| Formula | Symmetry | Case | Theory | 50% thermal conductivity accumulation frequency at 100 nm grain size [cm-1] | 90% thermal conductivity accumulation frequency at 100 nm grain size [cm-1] |
|---|---|---|---|---|---|
| SnV₃O₈ | P1 | at 300 K | r²SCAN+U | 104 | 285 |